Computed values

[GGA-PBEsol] elpasolite-type Cs2AgInF6 (remark: doubtful): polycrystalline shear wave velocity = 1.593 km/s, θ_D^el = 202.9 K
[RPBE] Al3PAs2 in P3m1: polycrystalline shear wave velocity = 3.649 km/s, θ_D^el = 423.1 K
[GGA-PBE] Zr3GeO8 in Pmmm: polycrystalline shear wave velocity = 4.146 km/s, θ_D^el = 596.0 K
[GGA-PBE] Cd4Hg2S5Te in P3m1 (remark: doubtful: the k-mesh, or the interpolation on it, may be too coarse): polycrystalline shear wave velocity = 1.519 km/s, θ_D^el = 168.4 K